First-principles data

crystal  system  theory  remark  quadrupole interaction constant C_Q of the ⁷¹Ga nucleus [MHz]
InGaZnO4 in the amorphous phase  Ga atom (bonded to 4 O; 3.66 Å from the defect) at an O vacancy (charge 0; the missing O was bonded to 2 In and 1 Ga; nearest metals In at 1.4 Å, Ga at 1.7 Å, In at 2.2 Å, Ga at 3.7 Å and Ga at 3.7 Å)  LAK on r2SCAN geometries  such values missed their lab check; a learned potential made the glass  10.2